First-principles data

Calculations on the $\mathrm{C_{Si}}$–$\mathrm{P_{Si}}$ pair in 3C-carborundum (space group F$\bar{4}$3m) (3C polytype, charge +1, Cs symmetry, local vibrational mode: the highest of 6, mostly of atoms other than the defect's C and P, in a phonon gap) with DFT (r2SCAN) yield a share of the mode's kinetic energy (on a C 1.67 Å from the defect's C, the lower in share of 2 such) of 0.03 and a share of the mode's kinetic energy (on a nearby C, the lower in share of 2 such) of 0.02.
With DFT (r2SCAN), we obtain for the $\mathrm{Al_{Ge}}$–$\mathrm{H_{i}}$ pair in argutite (germanium oxide) (charge 0, C1 symmetry, local vibrational mode: the highest of 4, mainly a stretch of O-H) a share of the mode's kinetic energy (on the defect's H) of 0.94, a share of the mode's kinetic energy (on an O 0.98 Å from the defect's H) of 0.06 and an angle of the motion from the c axis (for the defect's H) of 89 degrees.
Calculations on the $\mathrm{S_{O}}$–$\mathrm{Ti_{Hf}}$ pair in monoclinic hafnium dioxide (charge +4, at a 3-fold site of O, C1 symmetry, local vibrational mode: the 2nd highest of 2, mainly a stretch of O-S) with DFT (r2SCAN) (remark: may lie within the host's longitudinal optical band) yield a share of the mode's kinetic energy (on an O 1.60 Å from the defect's S) of 0.62 and a share of the mode's kinetic energy (on the defect's S) of 0.26.
Calculations on the $\mathrm{B_{Ga}}$–$\mathrm{N_{i}}$ pair in gallium mononitride (charge 0, Cs symmetry, local vibrational mode: the 2nd highest of 10, shared by the defect's N and B) with DFT (r2SCAN) yield a share of the mode's kinetic energy (on the defect's B) of 0.59, a share of the mode's kinetic energy (on the defect's N) of 0.17, a share of the mode's kinetic energy (on an N 1.36 Å from the defect's N) of 0.17, a share of the mode's kinetic energy (on an N 1.66 Å from the defect's B) of 0.03 and an angle of the motion from the c axis (for the defect's B) of 88 degrees.
With DFT (r2SCAN), we obtain for the $\mathrm{B_{Ge}}$–$\mathrm{P_{Ge}}$ pair in germanium (at the measured lattice, charge 0, C3v symmetry, local vibrational mode: the 4th highest of 4) a share of the mode's kinetic energy (on the defect's P) of 0.53, a share of the mode's kinetic energy (on a Ge 2.46 Å from the defect's P, the highest in share of 3 such) of 0.06, a share of the mode's kinetic energy (on a Ge 2.46 Å from the defect's P, the 2nd highest in share of 3 such) of 0.06, a share of the mode's kinetic energy (on a Ge 2.46 Å from the defect's P, the 3rd highest in share of 3 such) of 0.06, a share of the mode's kinetic energy (on the defect's B) of 0.04 and a share of the mode's kinetic energy (on a Ge 2.18 Å from the defect's B, the highest in share of 3 such) of 0.03.
Calculations on the $\mathrm{Sn_{In}}$–$\mathrm{O_{i}}$ pair in cubic indium sesquioxide (charge +1, C1 symmetry, local vibrational mode: the only one found about its light atoms, mainly a stretch of O-O) with DFT (r2SCAN) yield a share of the mode's kinetic energy (on the defect's O) of 0.51, a share of the mode's kinetic energy (on an O 1.48 Å from the defect's O) of 0.48 and an angle of the motion from a ⟨111⟩ direction (for the defect's O) of 15 degrees.